Computed values

Crystal, System, Method, Remark, Estimated asymptotic outward kinetic energy of H for an initial recoil energy of 5.664 eV [eV], Estimated asymptotic outward kinetic energy of H for an initial recoil energy of 6.978 eV [eV]
"Ge(100)-(2×1) with 0.5 ML OH and 0.5 ML H, one of each on every dimer, OH on the same side of every dimer in the row", "recoil ejection of H from the surface, outermost H atom with 1 H-O bond to the surface, recoil along the outward surface normal, 1.28 nm² cell, 0 K", r²SCAN molecular dynamics, not checked against measurements, 0.18, 1.71